Calculated properties

ZrFe4As2 (space group P42/mnm) by r2SCAN -> calculated band gap 0.0 eV
Tl2HfS3 (space group P2_1/m, monoclinic) by HSE06 -> calculated band gap 1.5 eV
LaZn3As3 (space group Pnma, orthorhombic) by HSE06 -> calculated band gap 0.4 eV
AgIn3As2Se2 (space group P-4m2, tetragonal) by HSE06 -> calculated band gap 0.5 eV
Pd4AgTe (space group P21/m) by HSE06 -> calculated band gap 0.0 eV
Ga8O5(BO4)(BO3)3 (space group Cm, monoclinic) by G0W0 with spin-orbit coupling -> calculated band gap 6.0 eV; vs expt.: Ga8O5(BO4)(BO3)3 (C2/m): band gap = 4.46 eV (powder, hydrothermal synthesis)
Sr3CdS4 (space group Pmmm, orthorhombic) by HSE06 -> calculated band gap 2.8 eV
FeNi5P (space group P4/mmm, tetragonal) by r2SCAN -> calculated band gap 0.0 eV